DFT results

With r2SCAN+rVV10, we obtain for the etch step (*N)SiF3 + HF(g) → *NH + SiF4(g) (HF breaking the last Si-N back bond; once the site has reacted with 2 HF) on amorphous Si₃N₄ substrate covered with NH₂ at 4.3 per nm² and NH at 4.3 per nm² (at the Si atom initially coordinated to three F at 1.57, 1.58 and 1.59 Å and one N at 1.68 Å, breaking the 1.68 Å bond, 1.16 nm² supercell) (remark: not checked against measurements; one patch of a glass that a learned potential made; one site of one small amorphous model; the reference surface relaxed to a lower form; the surface is metastable, as it has a lower form) a reactant adsorption energy (negative if bound) of -0.84 eV. With r2SCAN+rVV10, we obtain for the etch step (*CH2)2(*O)SiF + H(g) → (*CH2)(*O)SiHF + *CH2• (H• breaking the Si-C back bond, from the Si side; CH2 in place of two of the site's O neighbours) on hydroxylated α-cristobalite SiO₂(101) with 4.9 single silanols per nm² (lateral cell area of 1.63 nm²) (remark: not checked against measurements) an adsorption energy before reaction (negative if bound) of -0.10 eV. With rev-vdW-DF2//r2SCAN+rVV10, we obtain for the reaction Ge-H* + Ta(NMe2)5 → Ge-Ta(NMe2)4* + HNMe2 (ligand exchange on a hydrogen-ended surface) on H-terminated Ge(100)-(2×1) with one H per dimer atom (1.28 nm² slab cell) (remark: not checked against measurements) an adsorption energy before reaction (negative if bound) of -0.73 eV and a reaction energy after desorption of the gaseous product, relative to the separated reactants of -0.61 eV. Calculations on the etch step (*Si)(*SiH)2SiH + I(g) → (*Si)(*SiH)2Si• + HI(g) (I• taking H) on (110)-oriented silicon in which every top surface atom carries one H atom (periodic slab with a lateral area of 1.25 nm²) with RPBE//r2SCAN+rVV10 (remark: not checked against measurements; without the halogen atom's spin-orbit coupling) yield a reactant adsorption energy (negative if bound) of -0.22 eV and a relative energy of the separated products (separated reactants = 0) of 0.01 eV.